compound; space group; system; functional; result
CsHBr₂; I4/mcm, #140; under +0.75% shear between [110] and [001]; DFT-HSE06; average electron effective mass 0.37 m₀
SnTe₂; P6₃mc, #186; uniaxial strain ∥ [0001]: +3%; HSE06+D3(BJ); calculated energy gap 0.0 eV